{"compound": "Ce₂UOs₃", "space_group": "R3̄m", "method": "r2SCAN", "mean interband ε2 from 800 to 2500 nm": 51}
{"compound": "CaP₅", "space_group": "P2₁/m", "method": "r2SCAN", "field gradient Vzz (Ca) [×10²¹ V/m²]": -2.76, "field gradient's asymmetry (Ca)": 0.07, "quadrupole coupling size (Ca) [MHz]": 2.72, "highest NQR line (Ca) [MHz]": 0.583}
{"compound": "K₂Mn(PO₄)₂", "space_group": "P3̄", "method": "r²SCAN+U shifted to the HSE06 gap", "onset of direct absorption at 1 per μm [eV]": 3.65, "theoretical onset above band gap [eV]": 0.05, "onset of direct absorption at 10 per μm [eV]": 3.67, "direct absorption at 589 nm [per μm]": 0.00, "efficiency of an ideal solar cell 0.5 μm thick by direct absorption [%]": 0.7}
{"compound": "Cs₄Np₃Si₄O₁₇", "space_group": "C2/m", "method": "r²SCAN+U", "mean Bader basin volume (Cs) [Å³]": 35.9, "mean Bader basin volume (Np) [Å³]": 15.8, "mean Bader basin volume (Si) [Å³]": 2.8, "mean Bader basin volume (O) [Å³]": 17.1}
{"compound": "ScRh₅Ga₄", "space_group": "P4/mmm", "method": "r2SCAN", "elastic constant (C11) [GPa]": 251, "elastic constant (C12) [GPa]": 173, "elastic constant (C13) [GPa]": 157, "elastic constant (C33) [GPa]": 275, "elastic constant (C44) [GPa]": 75.2, "elastic constant (C66) [GPa]": 84.6}
{"compound": "C₁₂H₈FeN₄S₂", "space_group": "C2/c", "system": "57Fe nuclear gamma resonance (NGR) spectrum", "method": "r²SCAN+rVV10", "isomer shift against α-iron (Fe) [mm/s]": 0.40, "quadrupole splitting (Fe) [mm/s]": 1.01, "field gradient Vzz (Fe) [×10²¹ V/m²]": 6.03, "field gradient's asymmetry (Fe)": 0.19}
{"compound": "CrSnAsO₆", "space_group": "P4₂nm", "method": "r²SCAN+U", "largest spin moment within a sphere [μB]": 2.43, "best other order less best altermagnet [meV per magnetic atom]": -1.9}
{"compound": "RaNb₂O₆", "space_group": "P2₁/c", "method": "HSE06", "theoretical least direct gap [eV]": 4.61, "theoretical band gap with spin-orbit coupling [eV]": 4.10, "theoretical least direct gap with spin-orbit coupling [eV]": 4.57}
{"compound": "Cr₄Fe", "space_group": "C2/m", "method": "r2SCAN", "net magnetic moment [μB/atom]": 0.00}
{"compound": "Ti₂Mn₃Ge", "space_group": "P6₃/mmc", "method": "r2SCAN", "electrons per atom (filled shells, Ge 4p)": 3.4, "band centre from the Fermi level (filled shells, Ge 4p) [eV]": -3.81}
{"compound": "BaSn₃", "space_group": "R3̄m", "method": "r2SCAN", "absorption of a small sphere in water (400 to 700 nm) [μm²/μm³]": 13, "absorption of a small sphere in water (700 to 1350 nm) [μm²/μm³]": 4.5}
{"compound": "Rb₂K₅Au₅O₂", "space_group": "Immm", "method": "r2SCAN", "field gradient Vzz (Rb) [×10²¹ V/m²]": -12.8, "field gradient's asymmetry (Rb)": 0.01, "quadrupole coupling size (Rb) [MHz]": 41.2, "highest NQR line (Rb) [MHz]": 20.6, "field gradient Vzz (O) [×10²¹ V/m²]": 11.0, "field gradient's asymmetry (O)": 0.13}